DFT results

1. CrNi3 (R-3m), -1.2% biaxial strain in the (0001) plane: GGA-PBEsol magnetic moment 0.27 μB per atom
2. Ge3Si3N8 (R3): PET-OMat-S+D3(BJ) (machine-learned potential) elastic constant C44 107.0 GPa, Poisson's ratio (Hill average) 0.270, Vickers hardness (empirical estimate) 18.32 GPa, longitudinal speed of sound in a polycrystal 9.069 km/s, transverse speed of sound in a polycrystal 5.088 km/s, elastic Debye temperature 770.3 K